DFT results

[r2SCAN] YVGe3 [P6_3/mmc]: principal EFG component V_zz at the Y site = -0.21 ×10²¹ V/m², EFG asymmetry (Y) = 0.00, principal EFG component V_zz at the V site = -1.60 ×10²¹ V/m², EFG asymmetry (V) = 0.00, magnitude of the V quadrupole coupling constant = 2.01 MHz, max. NQR freq. (V) = 0.432 MHz
[r2SCAN+U] Sr2FeRhO6 [R-3]: principal EFG component V_zz at the Sr site = 1.35 ×10²¹ V/m², EFG asymmetry (Sr) = 0.00, magnitude of the Sr quadrupole coupling constant = 9.94 MHz, max. NQR freq. (Sr) = 1.66 MHz, principal EFG component V_zz at the Fe site = 0.19 ×10²¹ V/m², EFG asymmetry (Fe) = 0.00
[r2SCAN+rVV10] Ca3N [P6_3/mcm]: principal EFG component V_zz at the Ca site = 5.16 ×10²¹ V/m², EFG asymmetry (Ca) = 0.40, magnitude of the Ca quadrupole coupling constant = 5.09 MHz, max. NQR freq. (Ca) = 1.07 MHz, principal EFG component V_zz at the N site = -2.62 ×10²¹ V/m², EFG asymmetry (N) = 0.00
[r2SCAN] Ba5Ge2Sb [I4/mcm]: principal EFG component V_zz at the Ge site = 12.8 ×10²¹ V/m², EFG asymmetry (Ge) = 0.12, magnitude of the Ge quadrupole coupling constant = 60.6 MHz, max. NQR freq. (Ge) = 10.1 MHz, principal EFG component V_zz at the Sb site = 6.71 ×10²¹ V/m², EFG asymmetry (Sb) = 0.00
[r2SCAN] K2Ga2As2O7 [P-3m1]: principal EFG component V_zz at the K site = 1.09 ×10²¹ V/m², EFG asymmetry (K) = 0.00, magnitude of the K quadrupole coupling constant = 1.58 MHz, max. NQR freq. (K) = 0.792 MHz, principal EFG component V_zz at the Ga site = -3.46 ×10²¹ V/m², EFG asymmetry (Ga) = 0.00
[r2SCAN] AgPdSe4 [P2/c]: principal EFG component V_zz at the Ag site = -6.38 ×10²¹ V/m², EFG asymmetry (Ag) = 0.25
[r2SCAN] NiCu5Ga2 [Pbam]: principal EFG component V_zz at the Ni site = -3.46 ×10²¹ V/m², EFG asymmetry (Ni) = 0.02, magnitude of the Ni quadrupole coupling constant = 13.6 MHz, max. NQR freq. (Ni) = 6.78 MHz, principal EFG component V_zz at the Ga site = 1.52 ×10²¹ V/m², EFG asymmetry (Ga) = 0.15
[r2SCAN+rVV10] GeCl2·2H2O [P2_1/c]: principal EFG component V_zz at the Ge site = -12.6 ×10²¹ V/m², EFG asymmetry (Ge) = 0.66, magnitude of the Ge quadrupole coupling constant = 59.7 MHz, max. NQR freq. (Ge) = 9.58 MHz
[r2SCAN] hcp thallium metal: principal EFG component V_zz at the Tl site = -3.82 ×10²¹ V/m², EFG asymmetry (Tl) = 0.00
[r2SCAN] NiCuZn5 [P4/mmm]: principal EFG component V_zz at the Ni site = 1.32 ×10²¹ V/m², EFG asymmetry (Ni) = 0.00, magnitude of the Ni quadrupole coupling constant = 5.16 MHz, max. NQR freq. (Ni) = 2.58 MHz, principal EFG component V_zz at the Cu site = 1.13 ×10²¹ V/m², EFG asymmetry (Cu) = 0.00
[r2SCAN] A15 Mo3Ge [Pm-3n]: principal EFG component V_zz at the Mo site = 2.82 ×10²¹ V/m², EFG asymmetry (Mo) = 0.00, magnitude of the Mo quadrupole coupling constant = 1.50 MHz, max. NQR freq. (Mo) = 0.450 MHz, principal EFG component V_zz at the Ge site = 0.00 ×10²¹ V/m²
[r2SCAN] Nb3Fe8Rh [P3m1]: principal EFG component V_zz at the Rh site = -0.17 ×10²¹ V/m², EFG asymmetry (Rh) = 0.00
[r2SCAN] Ti6PdGe [Pm-3]: principal EFG component V_zz at the Ti site = -3.58 ×10²¹ V/m², EFG asymmetry (Ti) = 0.69, magnitude of the Ti quadrupole coupling constant = 21.4 MHz, max. NQR freq. (Ti) = 4.35 MHz, principal EFG component V_zz at the Pd site = 0.00 ×10²¹ V/m², principal EFG component V_zz at the Ge site = 0.00 ×10²¹ V/m²
[r2SCAN+rVV10] CsSnTaS5 [P-1]: principal EFG component V_zz at the Ta site = -7.76 ×10²¹ V/m², EFG asymmetry (Ta) = 0.67, magnitude of the Ta quadrupole coupling constant = 595 MHz, max. NQR freq. (Ta) = 122 MHz
[r2SCAN+rVV10] Sr5Si2P6 [Pbam]: principal EFG component V_zz at the Si site = -2.15 ×10²¹ V/m², EFG asymmetry (Si) = 0.68
[r2SCAN] Ta2Nb6V [P-1]: principal EFG component V_zz at the Ta site = -1.41 ×10²¹ V/m², EFG asymmetry (Ta) = 0.79, magnitude of the Ta quadrupole coupling constant = 108 MHz, max. NQR freq. (Ta) = 21.7 MHz, principal EFG component V_zz at the V site = -0.43 ×10²¹ V/m², EFG asymmetry (V) = 0.29
[r2SCAN+rVV10] RbTlHgTe2 [P2/c]: principal EFG component V_zz at the Te site = 46.3 ×10²¹ V/m², EFG asymmetry (Te) = 0.37
[r2SCAN] Y2ReO5 [I4/m]: principal EFG component V_zz at the Y site = 3.52 ×10²¹ V/m², EFG asymmetry (Y) = 0.65, principal EFG component V_zz at the Re site = 61.5 ×10²¹ V/m², EFG asymmetry (Re) = 0.00, magnitude of the Re quadrupole coupling constant = 2885 MHz, max. NQR freq. (Re) = 866 MHz
[r2SCAN] Ra2YIrO6 [Fm-3m]: principal EFG component V_zz at the Ra site = 0.00 ×10²¹ V/m², principal EFG component V_zz at the Y site = 0.00 ×10²¹ V/m², principal EFG component V_zz at the Ir site = 0.00 ×10²¹ V/m², principal EFG component V_zz at the O site = 7.42 ×10²¹ V/m², EFG asymmetry (O) = 0.00, magnitude of the O quadrupole coupling constant = 4.60 MHz
[r2SCAN+rVV10] BaLaI4 [C2/c]: principal EFG component V_zz at the Ba site = 4.12 ×10²¹ V/m², EFG asymmetry (Ba) = 0.65, magnitude of the Ba quadrupole coupling constant = 23.5 MHz, max. NQR freq. (Ba) = 12.6 MHz, principal EFG component V_zz at the La site = -8.43 ×10²¹ V/m², EFG asymmetry (La) = 0.27
[r2SCAN] CaTiPd6 [P4/mmm]: principal EFG component V_zz at the Ca site = 0.33 ×10²¹ V/m², EFG asymmetry (Ca) = 0.00, magnitude of the Ca quadrupole coupling constant = 0.323 MHz, max. NQR freq. (Ca) = 0.069 MHz, principal EFG component V_zz at the Ti site = -0.31 ×10²¹ V/m², EFG asymmetry (Ti) = 0.00
[r2SCAN] NaTi5Se8 [C2/m]: principal EFG component V_zz at the Na site = -0.37 ×10²¹ V/m², EFG asymmetry (Na) = 0.62, magnitude of the Na quadrupole coupling constant = 0.937 MHz, max. NQR freq. (Na) = 0.498 MHz
[r2SCAN+rVV10] Ca2PtBi [P4/mmm]: principal EFG component V_zz at the Ca site = -0.64 ×10²¹ V/m², EFG asymmetry (Ca) = 0.00, magnitude of the Ca quadrupole coupling constant = 0.627 MHz, max. NQR freq. (Ca) = 0.134 MHz, principal EFG component V_zz at the Bi site = -56.9 ×10²¹ V/m², EFG asymmetry (Bi) = 0.00
[r2SCAN+rVV10] RbErBeSe3 [Cmcm]: principal EFG component V_zz at the Rb site = -2.23 ×10²¹ V/m², EFG asymmetry (Rb) = 0.71, magnitude of the Rb quadrupole coupling constant = 7.20 MHz, max. NQR freq. (Rb) = 3.89 MHz, principal EFG component V_zz at the Be site = -0.36 ×10²¹ V/m², EFG asymmetry (Be) = 0.49